Q: What does RPBE//rev-vdW-DF2 give for Ru(CH2)* → Ru* + CH2* on the Ru(0001) surface (remark: this method puts whole depositions too far uphill)?
A: The ΔE_rxn (species adsorbed separately) is -0.07 eV.

Task: estimate the RPBE//rev-vdW-DF2 result for the MoOCl4 + Al → MoOCl3 + AlCl reaction with all species adsorbed on Mo(110) (remark: this method puts whole depositions too far uphill).
Answer: ΔE_rxn (species adsorbed separately) -0.96 eV